DFT results

Compound, Symmetry, Case, observed, Theory, Remark, Result
SnSi3C4, Amm2, +4.5% uniaxial strain along [001], -, revPBE, -, elastic strain energy 19.38 meV atom⁻¹; σ_uniaxial (tensile > 0) 11.91 GPa
zirconium orthosilicate (ZrSiO4), F222, -, "ZrSiO4 (zircon, I41/amd): formation enthalpy = -486 kcal/mol (298 K)", WC, doubtful: it includes the strain energy of another functional's geometry, enthalpy of formation -2.97 eV per atom